Compound  Space group  Functional  Remark  Magnetic moment [μB per atom]
Cs2PbSnF6  Fm-3m, cubic  DFT-r2SCAN  -  0.00
ordered Rb0.5K0.5BaF3  P2_1/m, monoclinic  DFT-r2SCAN  -  0.00
ZnMnGeO4  Pnma, orthorhombic  r2SCAN+U  -  0.00
RbBiF6 (rubidium hexafluorobismuthate)  P312, trigonal  DFT-HSE06  -  0.00
Fe3Ga2Ge3  P-4n2, tetragonal  DFT (LDA)  -  0.00
BaMg3Se4  P-3m1, trigonal  DFT-r2SCAN  -  0.00
ClF2 (chlorine difluoride)  P-1, triclinic  r2SCAN+rVV10  -  0.00
ordered Ga0.5Al0.5As  R3m, rhombohedral  DFT-r2SCAN  -  0.00
CsV3Pb4Bi  P6/mmm, hexagonal  DFT-r2SCAN  -  0.00
BeAlBC2  P2/m  DFT-r2SCAN  -  0.00
Zr5Cd  P-62m, hexagonal  DFT-r2SCAN  -  0.00
CuAsCl  R-3m, rhombohedral  DFT-r2SCAN  -  0.00
Li2TlBO3  P-1, triclinic  DFT-r2SCAN  -  0.00
CsGdMo2O8  P-3m1, trigonal  DFT-PBE  -  0.00
MgMnPF  P4/nmm  DFT-r2SCAN  -  0.00
MnCrTe2  Pmma, orthorhombic  DFT-PBE  -  0.00
Pb2MgF6  I4/mmm  DFT-r2SCAN  -  0.00
La5Ru2Sn  I4/mcm, tetragonal  DFT-PBE  -  0.00
Zr3Pt3In2Te  Imm2  DFT-PBE  -  0.00
CaNi  Pm-3m, cubic  DFT-r2SCAN  -  0.10
U3Pd2Ga9  Immm, orthorhombic  DFT-r2SCAN  -  0.00
Mn2CrO6  C2/m, monoclinic  r2SCAN+rVV10  -  0.22
Yb2Ga  Pnma  DFT-r2SCAN  -  0.00
SmAg6In  Fm-3m  DFT-r2SCAN  4f moments left out  0.00